Calculated properties

Q: What does r2SCAN give for hexagonal LiV₂N₃ (space group P6₃/mcm)?
A: The average volume per atom is 8 Å³/atom.